* exchange reaction CoCl2(g) + AlH(CH3)2(g) → CoHCl(g) + Al(CH3)2Cl(g): PW6B95-D3(BJ)//ωB97X-D3(BJ) (remark: not checked against measurements) ΔH of reaction at 298 K -15.2 kJ mol⁻¹
* reaction of Nb(CH3)3Cl2 with HCOOH to form Nb(HCOO)(CH3)3Cl and HCl in the gas phase: ωB97M-V//ωB97X-D3(BJ) (remark: this method missed its lab check on transition metals' reaction enthalpies) ΔH of reaction at 298 K 10.9 kJ mol⁻¹, Gibbs free energy of reaction at 100 °C and 1 bar 22.9 kJ mol⁻¹, Gibbs free energy of reaction at 200 °C and 1 bar 25.1 kJ mol⁻¹, Gibbs free energy of reaction at 300 °C and 1 bar 26.9 kJ mol⁻¹, Gibbs free energy of reaction at 400 °C and 1 bar 28.4 kJ mol⁻¹
* the gas-phase ligand exchange SiH(CH2CH3)(CH3)2 + Zn(C2H5)2 → SiH(CH2CH3)2(CH3) + Zn(C2H5)(CH3): PW6B95-D3(BJ)//ωB97X-D3(BJ) (remark: not checked against measurements) ΔH of reaction at 298 K -9.7 kJ mol⁻¹
* the gas-phase ligand exchange Mo(CH2CHCH2)4 + AlCl3 → Mo(CH2CHCH2)3Cl + Al(CH2CHCH2)Cl2: PBE0-D3(BJ)//ωB97X-D3(BJ) (remark: not checked against measurements) ΔH of reaction at 298 K 65.9 kJ mol⁻¹
* exchange reaction TaH(CH3O)4(g) + AlH3(g) → TaH2(CH3O)3(g) + AlH2(CH3O)(g): r2SCAN-D4//ωB97X-D3(BJ) (remark: not checked against measurements) ΔH of reaction at 298 K 12.9 kJ mol⁻¹
* reaction of SiH2I2 with (CH3)2NNH2 to form SiH2INHN(CH3)2 and HI in the gas phase: PW6B95-D3(BJ)//ωB97X-D3(BJ) ΔH of reaction at 298 K 11.8 kJ mol⁻¹
* gas-phase ligand exchange Pt(CH3)2(cod) + BCl3 ⟶ Pt(CH3)Cl(cod) + BCl2CH3, cod: 1,5-cyclooctadiene: PBE0-D3(BJ)//ωB97X-D3(BJ) (remark: not checked against measurements) ΔH of reaction at 298 K -63.3 kJ mol⁻¹
* gas-phase oxidative addition of NH3 to Ir(CH2CHCH2)(CO)3 to form IrH(CH2CHCH2)(NH2)(CO)3: ωB97M-V//ωB97X-D3(BJ) (remark: this method missed its lab check on transition metals' reaction enthalpies) ΔH of reaction at 298 K 78.9 kJ mol⁻¹, Gibbs free energy of reaction at 100 °C and 1 bar 128.6 kJ mol⁻¹, Gibbs free energy of reaction at 200 °C and 1 bar 142.1 kJ mol⁻¹, Gibbs free energy of reaction at 300 °C and 1 bar 155.5 kJ mol⁻¹, Gibbs free energy of reaction at 400 °C and 1 bar 168.8 kJ mol⁻¹
* exchange reaction WH2F4(g) + SiH4(g) → WH3F3(g) + SiH3F(g): PW6B95-D3(BJ)//ωB97X-D3(BJ) (remark: not checked against measurements) ΔH of reaction at 298 K -34.6 kJ mol⁻¹
* the gas-phase protolysis MoHCp2(OH) + H2O → MoCp2(OH)2 + H2: PBE0-D3(BJ)//ωB97X-D3(BJ) (remark: the same calculation in ωB97M-V missed its lab check on transition metals' reaction enthalpies) ΔH of reaction at 298 K 26.8 kJ mol⁻¹
* reaction of PtF6 with PH3 to form Pt(PH2)F5 and HF in the gas phase: ωB97M-V//ωB97X-D3(BJ) (remark: this method missed its lab check on transition metals' reaction enthalpies; a species has a lower, rearranged form; strong spin-orbit coupling is left out; a species is a high-lying triplet, not what would really form) ΔH of reaction at 298 K -244.3 kJ mol⁻¹, Gibbs free energy of reaction at 100 °C and 1 bar -254.6 kJ mol⁻¹, Gibbs free energy of reaction at 200 °C and 1 bar -257.3 kJ mol⁻¹, Gibbs free energy of reaction at 300 °C and 1 bar -260.2 kJ mol⁻¹, Gibbs free energy of reaction at 400 °C and 1 bar -263.3 kJ mol⁻¹
* the gas-phase protolysis AlH(CH3)2 + HN(CH3)2 → Al(N(CH3)2)(CH3)2 + H2: r2SCAN-D4//ωB97X-D3(BJ) ΔH of reaction at 298 K -93.3 kJ mol⁻¹
* reaction of WCl5 with H2O2 to form W(OOH)Cl4 and HCl in the gas phase: ωB97M-V//ωB97X-D3(BJ) (remark: this method missed its lab check on transition metals' reaction enthalpies; strong spin-orbit coupling is left out) ΔH of reaction at 298 K -28.4 kJ mol⁻¹, Gibbs free energy of reaction at 100 °C and 1 bar -23.3 kJ mol⁻¹, Gibbs free energy of reaction at 200 °C and 1 bar -22.3 kJ mol⁻¹, Gibbs free energy of reaction at 300 °C and 1 bar -21.5 kJ mol⁻¹, Gibbs free energy of reaction at 400 °C and 1 bar -20.9 kJ mol⁻¹
* the gas-phase protolysis SiCl(CH3)2(OCH3) + CH3OH → SiCl(CH3)(OCH3)2 + CH4: PW6B95-D3(BJ)//ωB97X-D3(BJ) ΔH of reaction at 298 K -115.6 kJ mol⁻¹
* gas-phase protolysis MoHCp(CO)3 + N2H4 → MoH(NH2NH)(CO)3 + CpH: PBE0-D3(BJ)//ωB97X-D3(BJ) (remark: the same calculation in ωB97M-V missed its lab check on transition metals' reaction enthalpies) ΔH of reaction at 298 K 147.1 kJ mol⁻¹
* gas-phase protolysis Nb((CH3)3CN)(N(CH3)2)3 + H2O2 → Nb((CH3)3CN)(N(CH3)2)2(OOH) + HN(CH3)2: r2SCAN-D4//ωB97X-D3(BJ) (remark: the same calculation in ωB97M-V missed its lab check on transition metals' reaction enthalpies) ΔH of reaction at 298 K -74.4 kJ mol⁻¹
* vapor-phase conversion of Rh(CH2CHCH2)(CO)2 and N2O to RhO(CH2CHCH2)(CO)2 and N2 via oxygen transfer: r2SCAN-D4//ωB97X-D3(BJ) (remark: the same calculation in ωB97M-V missed its lab check on transition metals' reaction enthalpies; a species has a lower, rearranged form) ΔH of reaction at 298 K 48.2 kJ mol⁻¹
* reaction of WBr4I with HI to form WBr3I2 and HBr in the gas phase: ωB97M-V//ωB97X-D3(BJ) (remark: this method missed its lab check on transition metals' reaction enthalpies; strong spin-orbit coupling is left out) ΔH of reaction at 298 K 4.8 kJ mol⁻¹, Gibbs free energy of reaction at 100 °C and 1 bar 6.8 kJ mol⁻¹, Gibbs free energy of reaction at 200 °C and 1 bar 7.3 kJ mol⁻¹, Gibbs free energy of reaction at 300 °C and 1 bar 7.7 kJ mol⁻¹, Gibbs free energy of reaction at 400 °C and 1 bar 8.2 kJ mol⁻¹
* the gas-phase ligand exchange ReF6 + BH3 → ReHF5 + BH2F: ωB97M-V//ωB97X-D3(BJ) (remark: not checked against measurements; strong spin-orbit coupling is left out) ΔH of reaction at 298 K -66.7 kJ mol⁻¹, Gibbs free energy of reaction at 100 °C and 1 bar -80.4 kJ mol⁻¹, Gibbs free energy of reaction at 200 °C and 1 bar -83.9 kJ mol⁻¹, Gibbs free energy of reaction at 300 °C and 1 bar -87.3 kJ mol⁻¹, Gibbs free energy of reaction at 400 °C and 1 bar -90.6 kJ mol⁻¹
* reaction of Ta(CH3)3Cl2 with N2H4 to form Ta(NH2NH)(CH3)3Cl and HCl in the gas phase: ωB97M-V//ωB97X-D3(BJ) (remark: this method missed its lab check on transition metals' reaction enthalpies) ΔH of reaction at 298 K 11.2 kJ mol⁻¹, Gibbs free energy of reaction at 100 °C and 1 bar 22.5 kJ mol⁻¹, Gibbs free energy of reaction at 200 °C and 1 bar 24.4 kJ mol⁻¹, Gibbs free energy of reaction at 300 °C and 1 bar 25.9 kJ mol⁻¹, Gibbs free energy of reaction at 400 °C and 1 bar 27.2 kJ mol⁻¹
* the gas-phase protolysis Nb(OH)3Cl2 + H2O → Nb(OH)4Cl + HCl: r2SCAN-D4//ωB97X-D3(BJ) (remark: the same calculation in ωB97M-V missed its lab check on transition metals' reaction enthalpies) ΔH of reaction at 298 K 12.9 kJ mol⁻¹
* formation of Ta(N(CH3)2)4(SiHCl2) and HN(CH3)2 from Ta(N(CH3)2)5 and SiH2Cl2 in the gas phase: PBE0-D3(BJ)//ωB97X-D3(BJ) (remark: not checked against measurements) ΔH of reaction at 298 K 29.3 kJ mol⁻¹
* reaction of SiH2IOH with H2O to form SiH2(OH)2 and HI in the gas phase: PBE0-D3(BJ)//ωB97X-D3(BJ) ΔH of reaction at 298 K -16.0 kJ mol⁻¹
* protonolysis reaction NbF5 + CH3C(O)OH → Nb(CH3C(O)O)F4 + HF in the gas phase: ωB97M-V//ωB97X-D3(BJ) (remark: this method missed its lab check on transition metals' reaction enthalpies) ΔH of reaction at 298 K -6.4 kJ mol⁻¹, Gibbs free energy of reaction at 100 °C and 1 bar 3.3 kJ mol⁻¹, Gibbs free energy of reaction at 200 °C and 1 bar 6.0 kJ mol⁻¹, Gibbs free energy of reaction at 300 °C and 1 bar 8.6 kJ mol⁻¹, Gibbs free energy of reaction at 400 °C and 1 bar 11.0 kJ mol⁻¹
* reaction of NbCl5 with HBr to form NbBrCl4 and HCl in the gas phase: PBE0-D3(BJ)//ωB97X-D3(BJ) (remark: the same calculation in ωB97M-V missed its lab check on transition metals' reaction enthalpies) ΔH of reaction at 298 K -2.1 kJ mol⁻¹
* the gas-phase protolysis SiHCl3 + (CH3)3CNH2 → SiHCl2NHC(CH3)3 + HCl: r2SCAN-D4//ωB97X-D3(BJ) ΔH of reaction at 298 K 19.0 kJ mol⁻¹
* gas-phase reaction HfCp2Cl2 + Si(NH2)4 → Hf(NH2)Cp2Cl + SiCl(NH2)3, second reactant: a molecular model of an amino group; surface modeled: silicon nitride: PW6B95-D3(BJ)//ωB97X-D3(BJ) (remark: not checked against measurements) ΔH of reaction at 298 K 54.7 kJ mol⁻¹
* gas-phase ligand transfer Si(CH3)3N(CH3)2 + GeH4 → SiH(CH3)3 + GeH3N(CH3)2: PBE0-D3(BJ)//ωB97X-D3(BJ) (remark: not checked against measurements) ΔH of reaction at 298 K 57.2 kJ mol⁻¹
* gas-phase reaction CoCp(CO) + Si(OH)3(Si(OH)3) → Co(Si(OH)3)2Cp(CO), second reactant: a molecular model of an oxygen vacancy, which is an Si-Si bond; surface modeled: silica: PBE0-D3(BJ)//ωB97X-D3(BJ) (remark: not checked against measurements) ΔH of reaction at 298 K -155.2 kJ mol⁻¹
* the gas-phase insertion NiCl2 + SiHCl → Ni(SiHCl2)Cl: ωB97M-V//ωB97X-D3(BJ) (remark: this method missed its lab check on transition metals' reaction enthalpies; an atom bridges the metal and another atom in the product) ΔH of reaction at 298 K -179.0 kJ mol⁻¹, Gibbs free energy of reaction at 100 °C and 1 bar -119.9 kJ mol⁻¹, Gibbs free energy of reaction at 200 °C and 1 bar -104.0 kJ mol⁻¹, Gibbs free energy of reaction at 300 °C and 1 bar -88.3 kJ mol⁻¹, Gibbs free energy of reaction at 400 °C and 1 bar -72.7 kJ mol⁻¹
* exchange reaction RhF6(g) + Al(C2H5)3(g) → Rh(C2H5)F5(g) + Al(C2H5)2F(g): r2SCAN-D4//ωB97X-D3(BJ) (remark: not checked against measurements; a species has a lower, rearranged form; a species is a high-lying quartet, not what would really form) ΔH of reaction at 298 K -266.9 kJ mol⁻¹
* reaction of BCl(OH)2 with H2O to form B(OH)3 and HCl in the gas phase: PBE0-D3(BJ)//ωB97X-D3(BJ) ΔH of reaction at 298 K -39.0 kJ mol⁻¹